DFT results

crystal	symmetry	case	method	remark	surface energy σ [J m⁻²]
AgBS2(001) surface	C2/c	11.6 Å thick layer	BEEF-vdW	doubtful: it includes the strain energy of another functional's geometry	0.3
V3Ru4Ni(100) surface	I4/mmm	10.5 Å thick layer	BEEF-vdW	doubtful: it includes the strain energy of another functional's geometry	2.5
L12 AgCu3	Pm-3m	(111) surface, 4.3 Å film	EAM (force field)	-	1.3
TaNb2Mo3(010) surface	Amm2	6.4 Å thick layer	WC	doubtful: it includes the strain energy of another functional's geometry	3.5
Mo8Ru(110) surface	I4/mmm	6.6 Å thick layer	r2SCAN+SOC	doubtful: it includes the strain energy of another functional's geometry	3.2
RbO8(100) surface	C2/m	14.0 Å thick layer	HSE	doubtful: it includes the strain energy of another functional's geometry	0.0
Ti4MoIr3	I4/mmm	(100) surface, 8.8 Å film	GGA-PBEsol	-	2.5
AgCl (silver chloride)	P42/mnm	(110)-oriented surface, 22.5 Å thick layer	GGA-PBEsol	doubtful: the cells may differ in a second way, such as a distortion that only some of them made, so their differences needn't come from the stated change	0.1